First-principles data

Q: What does PBEsol give for BaSr3Ge2Se8 (Pm) (remark: doubtful: the cell and its end members may not have kept one structure)?
A: The Ba<sub>2</sub>GeSe<sub>4</sub>–Sr<sub>2</sub>GeSe<sub>4</sub> mixing energy (P21/m endmembers as reference) is 9.505 meV atom⁻¹.